Simulation summary

At the linear response in r²SCAN level, half-Heusler BiNiZr shows a r2SCAN electron-phonon coupling strength of 0.63.
At the linear response in r²SCAN level, PbTh2 (I4/mmm) shows a r2SCAN electron-phonon coupling strength of 0.38.
According to linear response in r²SCAN, L12 PbPt3 (Pm-3m) has a r2SCAN electron-phonon coupling strength of 0.21.